crystal & symmetry & system & theory & result \\
\hline
GaHfPd$_2$ & P6$_3$/mmc & - & DFT (r2SCAN) & volume 16.8 Å³ per atom \\
ε-InSe & P$\bar{6}$m2 & Se antisite on the In site & the study of a defect in DD-RSH-CAM (with r²SCAN+rVV10's lattice and size correction) & E$_C$ − E$_D$ (DD-RSH-CAM) 1.31 eV \\
B20 CoSi & P213 & (100) surface, sites: 1 & RPA, on RPBE's structures & H$_2$O adsorption energy E$_{ads}$ calculated within the random-phase approximation (RPA) -0.61 eV; NH$_3$ adsorption energy E$_{ads}$ calculated within the random-phase approximation (RPA) -1.09 eV; RPA adsorption energy difference (H$_2$O minus NH$_3$) 0.49 eV \\
Ru$_3$TiO$_8$ & Immm & - & DFT (r2SCAN) & calculated E$_g$ 0.00 eV \\
Fe2MnGe & Fm-3m & (331) surface & DFT (r2SCAN) & surface energy 1.80 J/m^2 \\
σ-OsNb$_2$ & - & - & DFT (r2SCAN) & average energy of a set of vacancies 2.91 eV \\
Ga$_2$Ca$_3$N$_4$ & C2/c & - & hybrid DFT (HSE06) & calculated E$_g$ 3.17 eV \\
Zr$_2$Hf$_2$N$_3$ & C2/m & (001) face & r²SCAN+rVV10 & work function Φ 3.63 eV \\